Simulation summary

## Ba2LaCu3O7 (Pmmm), neutral O vacancy (site 4 of 4), 26-atom cell
PBE results
DOS within ~0.4 eV of E_F: 0.297 states/eV per atom

## monoclinic PtNi3Si4 (Pm), Au(Ni) (site 2 of 3), 8.33% Au
r2SCAN results
DOS within ~0.4 eV of E_F: 0.282 states/eV per atom

## monoclinic ordered TiSi0.5Ge0.5 (C2/m)
LDA results
DOS within ~0.4 eV of E_F: 0.658 states/eV per atom

## monoclinic HfTiSe2Te2 (Pm), Cl(Te) (next to 1 Hf and 2 Ti), 1 in 8
rev-vdW-DF2 results
DOS within ~0.4 eV of E_F: 0.450 states/eV per atom

## Pb2Si4C3Ge3 (Cm)
r2SCAN+D3(BJ) results
DOS within ~0.4 eV of E_F: 0.167 states/eV per atom

## fluorite-type nickel disilicide, N(i)[0], 24-atom cell
PBE results
DOS within ~0.4 eV of E_F: 0.278 states/eV per atom

## monoclinic Mo6C5 (C2/m)
r2SCAN results
DOS within ~0.4 eV of E_F: 0.579 states/eV per atom

## tetragonal Sn2CGe (P-4m2), P(Ge), 1 in 8
r2SCAN results
DOS within ~0.4 eV of E_F: 0.135 states/eV per atom